Calculated properties

We ran r2SCAN+rVV10 on C12H12CdCl2N2 (space group C2/c, No. 15) and found that its modulus of rigidity is 5.8 GPa, its elastic modulus is 15.4 GPa, its Poisson's ratio σ is 0.33, its D_calc is 1.97 g cm⁻³, its bulk modulus is 14.7 GPa and its universal anisotropic index is 3.1.

We ran r²SCAN on Y6ZnIn (space group I4/mmm, No. 139) and found that its modulus of rigidity is 31.8 GPa, its elastic modulus is 78.7 GPa, its Poisson's ratio σ is 0.24, its D_calc is 5.10 g cm⁻³, its bulk modulus is 49.9 GPa and its universal anisotropic index is 1.1.

We ran r²SCAN on Y4Zn2S (space group C2/m, No. 12) and found that its modulus of rigidity is 35.7 GPa, its elastic modulus is 90.3 GPa, its Poisson's ratio σ is 0.27, its D_calc is 4.97 g cm⁻³, its bulk modulus is 64.4 GPa and its universal anisotropic index is 0.97.

We ran r²SCAN on Sc2ZnIn5 (space group Amm2, No. 38) and found that its modulus of rigidity is 26.9 GPa, its elastic modulus is 71.4 GPa, its Poisson's ratio σ is 0.33, its D_calc is 6.99 g cm⁻³, its bulk modulus is 68.2 GPa and its universal anisotropic index is 0.16.

When K4TlI5 (space group I4/m) is calculated with r2SCAN+rVV10, the modulus of rigidity is 7.0 GPa, the elastic modulus is 18.1 GPa, the Poisson's ratio σ is 0.30, the D_calc is 3.86 g cm⁻³, the bulk modulus is 14.9 GPa and the universal anisotropic index is 4.1.

When PtIn6Ge2O9 (space group Fm-3m, No. 225) is calculated with r²SCAN, the modulus of rigidity is 56.4 GPa, the elastic modulus is 149 GPa, the Poisson's ratio σ is 0.32, the D_calc is 7.56 g cm⁻³, the bulk modulus is 140 GPa and the universal anisotropic index is 0.47.

When CsAg3S2 (space group C2/m, No. 12) is calculated with r²SCAN, the modulus of rigidity is 13.3 GPa, the elastic modulus is 35.6 GPa, the Poisson's ratio σ is 0.33, the D_calc is 5.89 g cm⁻³, the bulk modulus is 35.5 GPa and the universal anisotropic index is 1.4.

When K3NpMo2O10 (space group P-1, No. 2) is calculated with r²SCAN, the modulus of rigidity is 15.2 GPa, the elastic modulus is 39.1 GPa, the Poisson's ratio σ is 0.29, the D_calc is 4.15 g cm⁻³, the bulk modulus is 29.5 GPa and the universal anisotropic index is 1.3.

When Ba2Sn3Bi4 (space group P-1, No. 2) is calculated with r2SCAN+rVV10, the modulus of rigidity is 10.6 GPa, the elastic modulus is 29.0 GPa, the Poisson's ratio σ is 0.36, the D_calc is 7.66 g cm⁻³, the bulk modulus is 34.0 GPa and the universal anisotropic index is 8.5.

When La2Ni3AgAs4 (space group P-4m2) is calculated with r²SCAN, the modulus of rigidity is 47.7 GPa, the elastic modulus is 125 GPa, the Poisson's ratio σ is 0.31, the D_calc is 7.91 g cm⁻³, the bulk modulus is 112 GPa and the universal anisotropic index is 0.16.

When AgZn4In (space group F-43m) is calculated with r²SCAN, the modulus of rigidity is 14.7 GPa, the elastic modulus is 41.6 GPa, the Poisson's ratio σ is 0.41, the D_calc is 8.16 g cm⁻³, the bulk modulus is 77.9 GPa and the universal anisotropic index is 0.01.

When La2FeRuSi4 (space group Amm2, No. 38) is calculated with r²SCAN, the modulus of rigidity is 69.1 GPa, the elastic modulus is 171 GPa, the Poisson's ratio σ is 0.24, the D_calc is 6.04 g cm⁻³, the bulk modulus is 109 GPa and the universal anisotropic index is 0.18.